Simulation summary

compound; symmetry; system; theory; remark; theoretical band-gap energy [eV]
rhombohedral Ta2AgLiO6; R3, No. 146; -1% (0001) biaxial strain; HSE06@PBE; -; 4.13
AuAlS2; P4/mmm; -; DFT (PBEsol); -; 0.00
monoclinic Cu2Ag2TeO6; C2/m, No. 12; -; PBE0; doubtful: the step to a band edge, which was taken from another method's bands, may not hold here; 2.80
trigonal Sn3TiS8; P-3m1, No. 164; -; PBE+D3(BJ); -; 0.42
hexagonal TaFeS4; P-6m2, No. 187; +3% (0001) biaxial strain; PBE+D3(BJ); -; 0.00
orthorhombic ScGe2NbO6; Amm2, No. 38; -2% (001) biaxial strain; HSE06 hybrid DFT; -; 3.98
rhombohedral ordered Hf0.4Zr0.2Ti0.4N; R3m, No. 160; +0.75% (0001) biaxial strain; DFT-LDA; -; 0.00
rhombohedral BiNbLi2O6; R-3, No. 148; +2.4% (0001) biaxial strain; DFT (PBE); -; 1.39
CsPbBr3; Pm-3m; on the lattice of CsPbI3; HSE06@PBE; -; 2.75
hexagonal MoScC2; P63/mmc, No. 194; constrained to the ScCrC2 lattice; DFT (PBEsol); -; 0.00
tetragonal ordered BTa0.5Nb0.5O4; I-4m2, No. 119; -; HSE06@PBE; -; 5.21
tetragonal ordered Si0.5Ge0.25Sn0.25; P-4m2, No. 115; -; revPBE; -; 0.19